Calculated properties

We ran HSE06 hybrid DFT on BaYCuSe3 (Cmcm) (-2% biaxial strain in the (001) plane) and found that its calculated energy gap is 1.70 eV.